{"formula": "F-modified Mo(100) (5.1 F nm⁻² added to the bare surface)", "case": "recoil ejection of MoF from the surface, collective kick of the MoF unit (shared ligands in) along the surface normal, outward, 9 Mo–Mo and 1 F–Mo bonds to the surface, Mo at −1.48 Å relative to the highest atom, 0.79 nm² cell, 0 K, one 7.331 eV trajectory", "xc": "r2SCAN molecular dynamics", "maximum attractive force on the departing MoF [eV/Å]": 3.36, "outward z-displacement of MoF at the point of maximum force [angstrom]": 0.45, "angle between the MoF velocity and the surface normal at the moment of escape [deg]": 13, "in-plane translational energy of MoF on leaving the surface [eV]": 0.02, "ro-vibrational KE of MoF upon detachment from the surface [eV]": 0.16, "slab KE as the MoF fragment clears the surface [eV]": 0.17}
{"formula": "amorphous Ga-Zn oxide (Ga:Zn = 1:1)", "case": "Zn atom (bonded to 4 O; 2.58 Å from the defect) at interstitial H (charge -1; as a hydroxyl; nearest metals Ga at 2.3 Å, Zn at 2.4 Å, Zn at 2.6 Å, Zn at 2.7 Å and Zn at 2.9 Å)", "xc": "LAK on r2SCAN geometries", "remark": "such values missed their lab check; a learned potential made the glass; metals trap two of the electrons", "⁶⁷Zn C_Q [MHz]": -17.6}
{"formula": "cubic yttrium sesquioxide", "sg": "Ia3̄", "case": "F(O)–N(O), charge +1, spin 1/2, about C1 symmetry, nucleus: O with 4 Y at 2.21 to 2.34 Å, 4.64 Å from the atom with the most spin", "xc": "r2SCAN on HSE06 geometries", "nuclear quadrupole coupling constant of ¹⁷O [MHz]": -0.75, "atomic spin population (Voronoi partitioning) [electrons]": 0.018}
{"formula": "wurtzite aluminium nitride", "case": "Li(Al)–V(N), charge -2, spin 1/2, about Cs symmetry, nucleus: N with 4 Al at 1.88 to 1.90 Å, 1.9 Å from the atom with the most spin", "xc": "HSE06", "principal component of A(¹⁴N) with the smallest absolute value [MHz]": 15.9, "¹⁴N HFC principal value A_ii (second largest in magnitude) [MHz]": 16.1, "largest-magnitude principal component of the nitrogen-14 hyperfine interaction [MHz]": 20.5, "core-polarization correction to the ¹⁴N Fermi-contact hyperfine coupling [MHz]": -1.06}
{"formula": "zinc-blende GaAs", "sg": "F-43m", "case": "As on Ga's site next to a vacancy of Ga, net spin 2 μB at charge +1 and 1 μB at charge 0", "xc": "DD-r2SCAN", "remark": "the same atoms are lower as another defect; the spin is unsure", "transition level ε(0/+1) measured from the VBM [eV]": 0.14, "transition level ε(0/+1) measured down from the CBM [eV]": 1.20}
{"formula": "amorphous InGaZnO4 (cooled at 3 K/ps)", "case": "Ga atom (bonded to 4 O; 2.75 Å from the defect) at an O vacancy holding two H (charge 0; as two H on metals; the missing O was bonded to 2 In and 2 Zn; nearest metals In at 2.0 Å, Zn at 2.0 Å, Zn at 2.2 Å, In at 2.7 Å and Ga at 3.3 Å)", "xc": "r2SCAN", "remark": "such values missed their lab check; a learned potential made the glass", "⁷¹Ga NMR quadrupolar coupling parameter C_Q [MHz]": -21.2, "η_Q": 0.79}
{"formula": "pristine TiN(100)", "case": "Ru atom (bonded to 8 C) of intact adsorbed RuCpEt(CO)2, areal coverage of 0.86 per square nanometer", "xc": "RPBE ΔSCF on r2SCAN+rVV10 geometries", "remark": "not checked against measurements; less sure for a transition metal in a compound", "core-level Ru 3d5/2 binding-energy shift (relative to Ru bonded to 8 C in gaseous RuCpEt(CO)2, after adding the adsorbate-free surface's work function) [eV]": -3.40}
{"formula": "hafnon (hafnium(IV) silicate)", "case": "Pb(Si) defect, under the most favourable growth conditions for the dopant, Δμ_Pb = -1.45 eV and Δμ_Si = -7.1 eV relative to the elemental phases", "xc": "r2SCAN with HSE06 band edges + a polaron self-interaction correction", "remark": "not converged with the cell's size; not checked against measurements", "defect formation energy ΔH_D,q (q = +1, E_F = E_V) [eV]": 3.06}
{"formula": "Al(CH₃)₂ClF(a) → Al(CH₃)₂Cl(a) + F(a) on RuAl(110)-Al/Ru", "xc": "harmonic transition-state theory on optB88-vdW//rev-vdW-DF2", "remark": "the same calculation in rev-vdW-DF2 missed its lab check on barriers; only an estimate, as no saddle converged", "log10 of the reverse rate constant in s⁻¹ at 300 °C, per site at unit coverages": 8.3}
{"formula": "gaseous Mo(CO)3", "case": "name: tricarbonylmolybdenum", "xc": "binary-encounter-Bethe (BEB) theory on G0W0 levels//ωB97X-D3(BJ)", "remark": "not checked against measurements", "total ionisation cross section σ_ion for 70 eV electrons [Å²]": 16.0, "total ionisation cross section σ_ion for 100 eV electrons [Å²]": 15.9, "total ionisation cross section σ_ion for 200 eV electrons [Å²]": 13.1, "total ionisation cross section σ_ion for 500 eV electrons [Å²]": 7.96, "total ionisation cross section σ_ion for 1000 eV electrons [Å²]": 4.90}
{"formula": "diffusion of Pd along the (112̄2)[11̄00] symmetric tilt GB in hcp Ru", "xc": "r2SCAN", "remark": "this method missed its lab check", "energy of substitutional Pd above the most favourable Pd configuration there [eV]": 0.00, "energy of the Pd_Ru–V_Ru pair relative to the most stable Pd state there [eV]": 2.06}
{"formula": "shorted KNbO₃ FeCAP (P4mm phase, (001) orientation) with LaO-terminated LaNiO₃(001) on both sides", "case": "17 cation planes thick, ending in NbO2, cubic perovskite LaNiO3 strained to fit the film, started as one domain, polarity named as it started, planes counted from the interface that the polarization points away from", "xc": "r2SCAN+rVV10", "remark": "not checked against measurements; the film split into two opposed domains, so its polarization and field are only means", "layer-averaged cation Bader charge (cation layer 13) [e]": 2.82, "layer-averaged cation Bader charge (cation layer 14) [e]": 0.83, "layer-averaged cation Bader charge (cation layer 15) [e]": 2.84, "layer-averaged cation Bader charge (cation layer 16) [e]": 0.83, "layer-averaged cation Bader charge (cation layer 17) [e]": 2.78}